DFT results

MnZnSe2 in P3m1, -2.4% biaxial strain in the (11-20) plane, other dimensions held
functional: DFT (PBEsol)
mean distance to the closest neighbouring atom: 2.420 angstrom
distance from selenium to the closest atom in its first coordination shell: 2.403 angstrom
distance from Se to its farthest first-shell neighbor: 2.464 angstrom

CdBr2, sheet
functional: DFT (PBEsol)
mean distance to the closest neighbouring atom: 2.774 angstrom
height difference Δz between the highest and lowest atoms: 3.119 angstrom
a: 3.973 angstrom
average of the 3 shortest interatomic distances from the Br site: 2.774 angstrom

HfS₂Se₂Zr, two-dimensional crystal, ε_biax = +2% in plane
functional: DFT (PBE)
mean distance to the closest neighbouring atom: 2.627 angstrom
height difference Δz between the highest and lowest atoms: 3.182 angstrom
distance from hafnium to the closest atom in its first coordination shell: 2.585 angstrom
distance from Hf to its farthest first-shell neighbor: 2.707 angstrom

rocksalt yttrium monoarsenide in Fm3̄m, in the unit cell of YP
functional: DFT (PBEsol)
mean distance to the closest neighbouring atom: 2.801 angstrom
average of the 6 shortest interatomic distances from the As site: 2.801 angstrom

AlGaIn₂N₄ in P3m1, +2.4% [0001] uniaxial strain, lateral dimensions fixed
functional: DFT (PBEsol)
mean distance to the closest neighbouring atom: 2.008 angstrom
distance from nitrogen to the closest atom in its first coordination shell: 1.911 angstrom
distance from N to its farthest first-shell neighbor: 2.219 angstrom

CaP₂Zn₂ in P3̄m1, -3% [0001] uniaxial strain, lateral dimensions fixed
functional: DFT (PBEsol)
mean distance to the closest neighbouring atom: 2.493 angstrom
distance from zinc to the closest atom in its first coordination shell: 2.403 angstrom
distance from Zn to its farthest first-shell neighbor: 2.463 angstrom

GaIn₄P₃Sb₂ in R3m, +1.5% biaxial strain in (0001), no Poisson relaxation
functional: DFT (PBEsol)
mean distance to the closest neighbouring atom: 2.595 angstrom
distance from antimony to the closest atom in its first coordination shell: 2.660 angstrom
distance from Sb to its farthest first-shell neighbor: 2.831 angstrom

AgCrTe2 in R3m, +3% biaxial strain in the (0001) plane, other dimensions held
functional: DFT (PBE)
mean distance to the closest neighbouring atom: 2.798 angstrom
distance from silver to the closest atom in its first coordination shell: 2.768 angstrom
distance from Ag to its farthest first-shell neighbor: 3.109 angstrom

Sn3CdO4 in C2/m, on the lattice of Sn3GeO4
functional: rev-vdW-DF2
mean distance to the closest neighbouring atom: 2.180 angstrom
average of the 2 shortest interatomic distances from the Cd site: 2.294 angstrom

Si3N4 in Fd-3m, on the lattice of Ge3N4
functional: DFT (PBEsol)
mean distance to the closest neighbouring atom: 1.931 angstrom
average first-shell bond length around the Si site: 1.967 angstrom

SrTl in Pm-3m, +2.4% biaxial strain in the (001) plane, other dimensions held
functional: DFT (PBEsol)
mean distance to the closest neighbouring atom: 3.541 angstrom
distance from thallium to the closest atom in its first coordination shell: 3.541 angstrom
distance from Tl to its farthest first-shell neighbor: 3.541 angstrom

Hg2SSe in Cm, on the lattice of Cd2SSe
functional: DFT (PBE)
mean distance to the closest neighbouring atom: 2.600 angstrom
average of the 4 shortest interatomic distances from the Hg site: 2.628 angstrom